[PBEsol] Ta (Im-3m), Al on Ta's site at the 1/2⟨111⟩ 71° mixed dislocation, Burgers vector 1/2⟨111⟩, line along ⟨111⟩, glide plane (110), one defect per 8.5 Å of line: distance from Al to its nearest atom (in the bulk) = 2.85 Å, Löwdin charge of Al (in the bulk) = -0.57 e